With ωB97M-V//r2SCAN+rVV10, we obtain for the reaction OH* + MeSO3H → O3SMe* + H2O (surface group's replacement) on hydroxylated β-Ga2O3(010) with 5.8 terminal and 5.8 bridging OH/nm² (1.37 nm² surface cell) (remark: not checked against measurements; no saddle was found; the barrier from the intact adsorbed state is unknown) an overall activation energy, largest rise from any state to a later one, with desorption included of 0.74 eV.
Calculations on subsurface H migration toward the (111) surface of Cu (5 H* per cell, areal density 9.9 nm⁻², weakest-binding H emerging from its minimum-energy site ≤ 2.15 Å deep to its minimum-energy surface site, other H* staying adsorbed) with RPBE on rescaled rev-vdW-DF2 geometries (remark: not checked against measurements; the saddle leads to a state with another adatom moved) yield an overall barrier height excluding zero-point energy of 0.19 eV.
Calculations on the reaction F* + BF2* → BF3 (ligand's removal by a reducing agent's fragment; following BF3 → BF2* + F*; the grafted B is bonded to two W of the surface) on adsorbate-free W(110) (1.13 nm² surface cell) with rev-vdW-DF2//r2SCAN+rVV10 (remark: not checked against measurements; a higher saddle may lie on the way) yield an overall activation energy, largest rise from any state to a later one, with desorption included of 0.61 eV.
Calculations on the ligand transfer F* + AlCl(CH3)2 → CH3* + AlFCl(CH3), which hands CH3 to a top Hf atom (originally bonded to 5 F and 3 O; already with 1 CH3 in place of as many F) on fluorinated (-111) facet of m-HfO2 carrying 18.3 F per square nanometre (1.31 nm² surface cell) with HSE06-D3(BJ)//r2SCAN+rVV10 (remark: r2SCAN+rVV10 missed its lab check on barriers; a higher saddle may lie on the way; a lower path may exist; a surface atom is also pulled from its site; the barrier may be largely the molecule's release from another site; the product has a lower form; the starting surface has a lower form; the surface is metastable, as it has a lower form) yield an overall energy barrier, desorption included (largest energy rise from any state to any later state) of 2.64 eV.
Calculations on the reaction O-H* + RuCp2 → O-Ru(C5H5)* + CpH (first ligand exchange) on hydroxylated alpha-Al2O3 (0001) surface with 15.3 bridging OH groups per square nanometre (1.37 nm² surface cell) with r2SCAN+rVV10 (remark: this method missed its lab check on barriers; a lower path may exist; includes a rearrangement after desorption) yield an overall activation energy, largest rise from any state to a later one, with desorption included of 3.49 eV.
With r2SCAN+rVV10, we obtain for the reaction O-Hf(NEtMe)3* + HCOOH → O-Hf(NEtMe)2(O2CH)* + HNEtMe (co-reactant's ligand exchange; following O-H* + Hf(NEtMe)4 → O-Hf(NEtMe)3* + HNEtMe; the grafted Hf is bonded to one O and one OH of the surface) on hydroxylated α-cristobalite SiO2(101) with 4.9 single silanols per nm² (1.63 nm² surface cell) (remark: this method missed its lab check on barriers; a higher saddle may lie on the way; a lower path may exist; includes a rearrangement after desorption; the saddle may be that of another motion) an overall activation energy, largest rise from any state to a later one, with desorption included of 0.54 eV.
With HSE06-D3(BJ)//r2SCAN+rVV10, we obtain for the reaction O-H* + SnI4 → O-SnI3* + HI (first ligand exchange) on hydroxylated rutile SnO2(110) with 4.7 terminal OH and 4.7 bridging OH per nm² (1.29 nm² surface cell) (remark: r2SCAN+rVV10 missed its lab check on barriers; a higher saddle may lie on the way; includes a rearrangement after desorption; no saddle was found; other bonds change too; sensitive to the slab's thickness) an overall activation energy, largest rise from any state to a later one, with desorption included of 1.12 eV.
Calculations on the etch step *TiF2 + *F → TiF3(g) (the Ti is an adatom, and takes F from the terrace) on Ti(0001) with 3.4 F per nm² on its terrace (1.19 nm² cell) with rev-vdW-DF2//r2SCAN+rVV10 (remark: not checked against measurements; a higher saddle may lie on the way; its electronic state is in doubt; r2SCAN+rVV10's magnetism here may be an artefact; the open-shell product is less sure; the saddle may be that of another motion) yield an overall energy barrier, desorption included (largest energy rise from any state to any later state) of 4.21 eV.
With ωB97M-V//r2SCAN+rVV10, we obtain for the reaction N-H* + ZrCp(NMe2)3 → N-Zr(C5H5)(NMe2)2* + HNMe2 (first ligand exchange) on β-Si3N4(0001) surface with 6.0 NH2/nm² and 6.0 NH/nm² (1.50 nm² surface cell) (remark: r2SCAN+rVV10 missed its lab check on barriers; includes a rearrangement after desorption) an overall activation energy, largest rise from any state to a later one, with desorption included of 1.12 eV.
Calculations on inward transport of nitrogen atoms at the (111)-oriented rhodium surface (θ_N = 10.6 nm⁻² (6 atoms/cell), least-bound adatom, IS: lowest on-surface minimum, FS: lowest subsurface minimum at depth ≤ 2.15 Å, rest of the adlayer still adsorbed) with RPBE on rescaled rev-vdW-DF2 geometries (remark: not checked against measurements; metastable, as a structure with two adatoms bonded lies lower; the saddle leads to a state with a displaced host atom) yield an overall barrier height excluding zero-point energy of 1.07 eV.
Calculations on outward diffusion of O at the Al/Ir-terminated IrAl(110) surface (2.0 O atoms/nm², from its most stable site up to 2.15 Å deep to that on the surface) with r2SCAN+rVV10 on rescaled rev-vdW-DF2 geometries (remark: not checked against measurements) yield an overall barrier height excluding zero-point energy of 0.13 eV.
With rev-vdW-DF2, we obtain for subsurface O migration toward the (0001) surface of Ru (oxygen at 1.7 atoms per nm², moving from its lowest energy minimum at depths of 2.15 to 4.3 Å to its lowest at depths up to 2.15 Å) an overall barrier height excluding zero-point energy of 1.97 eV, a ZPE-corrected barrier minus uncorrected barrier of -0.03 eV and a frequency prefactor evaluated at 300 °C of 9e+12 s⁻¹.